First-principles data

clean ruthenium (0001) surface, reaction AlMe2(OiPr) → AlMe(OiPr)* + Me* (AlMe2(OiPr) = isopropoxodimethylaluminium) at a full inhibitor layer of acetylacetone (enol) (bound by Hacac → C5H7O2* + ½ H2; 2.5 per nm²), 1.57 nm² slab cell, gas phase at 10 Pa by transition-state theory on optB88-vdW//r2SCAN+rVV10 (remark: not checked against measurements; the inhibitors move aside, over an unknown barrier; with estimated vibrations) → base-10 logarithm of the unimolecular rate constant from the adsorbed state in s⁻¹ at 250 °C 2.8
clean tungsten (110) surface, reaction HfCp(NMe2)3 → Hf(C5H5)(NMe2)2* + NMe2* (HfCp(NMe2)3 = (cyclopentadienyl)tris(dimethylamido)hafnium) at a full inhibitor layer of iodoethane (bound by EtI → C2H4* + I* + ½ H2; 2.7 per nm²), 1.48 nm² slab cell, gas phase at 10 Pa by transition-state theory on optB88-vdW//r2SCAN+rVV10 (remark: not checked against measurements; the inhibitors move aside, over an unknown barrier; with estimated vibrations) → base-10 logarithm of the unimolecular rate constant from the adsorbed state in s⁻¹ at 250 °C -11.5
amorphous HfO₂ surface with an OH density of 6.7 nm⁻², reaction O-H* + Hf(OtBu)4 → O-Hf(OtBu)3* + tBuOH (Hf(OtBu)4 = tetrakis(tert-butoxo)hafnium) at a full inhibitor layer of butylphosphonic acid (bound by BuPO3H2 + OH* → PC4H10O3* + H2O; 3.3 per nm²), 1.19 nm² slab cell, gas phase at 10 Pa by transition-state theory on HSE06-D3(BJ)//r2SCAN+rVV10 (remark: not checked against measurements; crowded by its periodic images; from a constrained structure, not a true saddle; one patch of a glass that a learned potential made; other bonds change too; with estimated vibrations) → base-10 logarithm of the unimolecular rate constant from the adsorbed state in s⁻¹ at 250 °C -61.3
amorphous Al₂O₃ surface with an OH density of 7.2 nm⁻², reaction O-H* + Mo(cht)(CO)3 → O-Mo(CO)3(cht·H)* (Mo(cht)(CO)3 = tricarbonyl(cycloheptatriene)molybdenum), 1.11 nm² slab cell, gas phase at 10 Pa by transition-state theory on rev-vdW-DF2//r2SCAN+rVV10 (remark: this method missed its lab check on sticking probabilities; a lower path may exist; one patch of a glass that a learned potential made; the slab has a lower form; with estimated vibrations) → base-10 logarithm of the unimolecular rate constant from the adsorbed state in s⁻¹ at 250 °C 0.3
amorphous Si3N4 with 4.3 NH2 and 4.3 NH per nm², reaction [C5H7O2]* + Hf(OiPr)4 → OiPr* + [C5H7O2]Hf(OiPr)3 (Hf(OiPr)4 = tetraisopropoxohafnium) at a full inhibitor layer of acetylacetone (enol) (bound by Hacac + NH2* → C5H7O2* + NH3; 3.4 per nm²), less one molecule per cell,, 1.16 nm² cell, gas at 10 Pa by transition-state theory on ωB97M-V//r2SCAN+rVV10 (remark: not checked against measurements; crowded by its periodic images; its edge-sharing tetrahedra may be unusually reactive; one patch of a glass that a learned potential made; the slab has a lower form; with estimated vibrations) → base-10 logarithm of the unimolecular rate constant from the adsorbed state in s⁻¹ at 250 °C -15.3
amorphous SiO₂ surface with an OH density of 4.1 nm⁻², reaction O-H* + RuCpEt(CO)2 → O-Ru(C5H5)(CO)2* + C2H6 (RuCpEt(CO)2 = dicarbonyl(cyclopentadienyl)(ethyl)ruthenium) at a full inhibitor layer of (dimethylamino)trimethylsilane (bound by SiMe3(NMe2) + H* → SiC3H9* + C2H7N; 2.8 per nm²), less one molecule per cell,, 1.45 nm² slab cell, gas phase at 10 Pa by transition-state theory on rev-vdW-DF2//r2SCAN+rVV10 (remark: not checked against measurements; a spectator ligand has slipped on or left its metal; one patch of a glass that a learned potential made; the slab has a lower form; with estimated vibrations) → base-10 logarithm of the unimolecular rate constant from the adsorbed state in s⁻¹ at 250 °C -12.8
clean molybdenum (110) surface, reaction [O]* + Mo(NMe2)4 → NMe2* + [O]Mo(NMe2)3 (Mo(NMe2)4 = tetrakis(dimethylamido)molybdenum) at a full inhibitor layer of acetic acid (bound by AcOH → C2H3O* + O* + ½ H2; 3.9 per nm²), 1.54 nm² slab cell, gas phase at 10 Pa by transition-state theory on rev-vdW-DF2//r2SCAN+rVV10 (remark: not checked against measurements; from a constrained structure, not a true saddle; the adsorbed precursor is ionized, so this holds only at about one per cell; the true top may be higher; with estimated vibrations) → base-10 logarithm of the unimolecular rate constant from the adsorbed state in s⁻¹ at 250 °C -7.3
clean TiN(100) surface, reaction RuCp2 → C10H9Ru* + H* (by C-H scission, on the surface's metal atoms; RuCp2 = bis(cyclopentadienyl)ruthenium) at a full inhibitor layer of butylphosphonic acid (bound by BuPO3H2 → PC4H10O3* + ½ H2; 5.6 per nm²), 1.78 nm² slab cell, gas phase at 10 Pa by transition-state theory on optB88-vdW//r2SCAN+rVV10 (remark: not checked against measurements; a surface atom is drawn up, over an unknown barrier; from a constrained structure, not a true saddle; its electronic state is in doubt; with estimated vibrations) → base-10 logarithm of the unimolecular rate constant from the adsorbed state in s⁻¹ at 250 °C -90.7
hydroxylated m-ZrO₂(1̄11) with 4.5 bridging OH/nm², reaction [C2H3O2]* + MoCl5 → Cl* + [C2H3O2]MoCl4* at a full inhibitor layer of acetic acid (bound by AcOH + OH* → C2H3O2* + H2O; 4.5 per nm²), 1.33 nm² slab cell, gas phase at 10 Pa by transition-state theory on optB88-vdW//r2SCAN+rVV10 (remark: not checked against measurements; an unconfirmed saddle; other bonds change too; with estimated vibrations) → base-10 logarithm of the unimolecular rate constant from the adsorbed state in s⁻¹ at 400 °C 5.2
amorphous WO3 with 4.1 OH per nm² (a model of tungsten's native oxide), reaction O-[C3H9Si]* + Ru(EtCp)2 → O-Ru(EtCp)* + [C3H9Si]EtCp (Ru(EtCp)2 = bis(ethylcyclopentadienyl)ruthenium) at a full inhibitor layer of (dimethylamino)trimethylsilane (bound by SiMe3(NMe2) + H* → SiC3H9* + C2H7N; 2.7 per nm²), less one molecule per cell,, 1.46 nm² cell, gas at 10 Pa by transition-state theory on HSE06-D3(BJ)//r2SCAN+rVV10 (remark: not checked against measurements; from a constrained structure, not a true saddle; one patch of a glass that a learned potential made; with estimated vibrations) → base-10 logarithm of the unimolecular rate constant from the adsorbed state in s⁻¹ at 250 °C -44.1
amorphous RuO₂ film on Ru(0001) bearing 3.8 OH/nm² (model of the native oxide on Ru), reaction [C2H3O2]* + Ru(tmm)(CO)3 → [C2H3O2]Ru(tmm)(CO)2* + CO (Ru(tmm)(CO)3 = tricarbonyl(trimethylenemethane)ruthenium) at a full inhibitor layer of acetic acid (bound by AcOH + OH* → C2H3O2* + H2O; 3.8 per nm²), less one molecule per cell,, 1.57 nm² slab cell, gas phase at 10 Pa by transition-state theory on rev-vdW-DF2//r2SCAN+rVV10 (remark: not checked against measurements; an unconfirmed saddle; its electronic state is in doubt; one patch of a glass that a learned potential made; the reference layer relaxed to a lower form; with estimated vibrations) → base-10 logarithm of the unimolecular rate constant from the adsorbed state in s⁻¹ at 250 °C -7.8
amorphous Ta₂O₅ surface with an OH density of 4.7 nm⁻², reaction [C4H9S]* + Ru(tmm)(CO)3 → [C4H9S]Ru(tmm)(CO)2* + CO (Ru(tmm)(CO)3 = tricarbonyl(trimethylenemethane)ruthenium) at a full inhibitor layer of butanethiol (bound by BuSH + OH* → C4H9S* + H2O; 3.1 per nm²), less one molecule per cell,, 1.27 nm² slab cell, gas phase at 10 Pa by transition-state theory on HSE06-D3(BJ)//r2SCAN+rVV10 (remark: not checked against measurements; an unconfirmed saddle; one patch of a glass that a learned potential made; the slab has a lower form; with estimated vibrations) → base-10 logarithm of the unimolecular rate constant from the adsorbed state in s⁻¹ at 250 °C -8.0
amorphous InGaZnO₄ surface with an OH density of 6.9 nm⁻², reaction O-H* + Ru(tmm)(CO)3 → O-Ru(CO)3(tmm·H)* (Ru(tmm)(CO)3 = tricarbonyl(trimethylenemethane)ruthenium) at a full inhibitor layer of butanethiol (bound by BuSH + OH* → C4H9S* + H2O; 5.2 per nm²), 1.16 nm² slab cell, gas phase at 10 Pa by transition-state theory on rev-vdW-DF2//r2SCAN+rVV10 (remark: not checked against measurements; from a constrained structure, not a true saddle; one patch of a glass that a learned potential made; the slab has a lower form; with estimated vibrations) → base-10 logarithm of the unimolecular rate constant from the adsorbed state in s⁻¹ at 250 °C -36.2
amorphous TiO2 with 4.1 OH per nm², reaction O-H* + MoO2(acac)2 → O-MoO(OH)(acac)2* (MoO2(acac)2 = bis(acetylacetonato)dioxomolybdenum), 1.46 nm² cell, gas at 10 Pa by transition-state theory on ωB97M-V//r2SCAN+rVV10 (remark: r2SCAN+rVV10 missed its lab check on sticking probabilities; a higher saddle may lie on the way; a lower path may exist; a lower, reacted state exists; one patch of a glass that a learned potential made; with estimated vibrations) → base-10 logarithm of the unimolecular rate constant from the adsorbed state in s⁻¹ at 250 °C -1.1
Si0.5Ge0.5(100)-(2×1), with one H on each dimer atom, reaction Si-H* + PH3 → Si-PH2* + H2, 1.22 nm² cell, gas at 10 Pa by transition-state theory on rev-vdW-DF2//r2SCAN+rVV10 (remark: this method missed its lab check on sticking probabilities; one random arrangement of the alloy; with estimated vibrations) → base-10 logarithm of the unimolecular rate constant from the adsorbed state in s⁻¹ at 250 °C -7.5
clean tantalum (110) surface, reaction aniline → NHPh* + H* (by N-H scission), 1.23 nm² slab cell, gas phase at 10 Pa by transition-state theory on optB88-vdW//r2SCAN+rVV10 (remark: r2SCAN+rVV10 missed its lab check on sticking probabilities; with estimated vibrations) → base-10 logarithm of the unimolecular rate constant from the adsorbed state in s⁻¹ at 250 °C 7.3